We ran r2SCAN meta-GGA on Hg6SSe2Te3 (P3m1, #156) (sheared by +3.6% between the [0001] and [1-100] axes) and found that its E_strain is 1.532 meV/atom and its tangential stress is 0.428 GPa.

When VTaN2 (Pmm2, #25) (under uniaxial strain of -1% in the [100] direction) is calculated with PET-OMAD-S (machine-learned potential), the E_strain is 2.112 meV/atom and the uniaxial normal stress (compression negative) is -7.139 GPa.

We ran SevenNet-0+D3(BJ) (machine-learned potential) on Y2OTe2 (P-6m2) (-2% uniaxial strain along [0001]) and found that its E_strain is 4.667 meV/atom and its uniaxial normal stress (compression negative) is -2.834 GPa.

When ordered W0.5Mo0.5Te2 (P-6m2, #187) (biaxially strained by +1.5% in the (0001) plane, cell otherwise fixed) is calculated with rev-vdW-DF2 (remark: doubtful), the E_strain is 5.291 meV/atom.